First-principles data

transition-state theory on HSE06-D3(BJ)//r2SCAN+rVV10 (no better than guessing on published processes) run on wurtzite CoO(0001) with 5.7 bridging OH per nm² (a model of cobalt's native oxide) versus amorphous SiO2 with 4.1 OH per nm², initial uptake of tetrakis(dimethylamido)molybdenum with no inhibitor, precursor at 10 Pa (remark: r2SCAN+rVV10 missed its lab check on sticking probabilities; first steps on ideal surfaces, not a film's selectivity; one patch of a glass that a learned potential made; the slab has a lower form; this approach missed its lab check on selectivity; uptake on SiO2 may be too high) finished: log10 of the uptake rate on oxidised Co over that on SiO2 (150 °C) = 0.0, log10 of the uptake rate on oxidised Co over that on SiO2 (250 °C) = 0.0, log10 of the uptake rate on oxidised Co over that on SiO2 (350 °C) = 0.0